DFT results

GdVO4 (I41/amd), transition: Néel
functional: HSE06 fit to orders
mean-field Néel temperature by the fit to orders in HSE06: 3 K
Curie-Weiss temperature by the fit to orders in HSE06: -3 K
magnon bandwidth by the fit to orders in HSE06: 0.000 meV
magnon speed by the fit to orders in HSE06: 0.1 km/s

normal spinel cobalt gallate
functional: DFT-HSE06
net magnetic moment: 0.00 μB per atom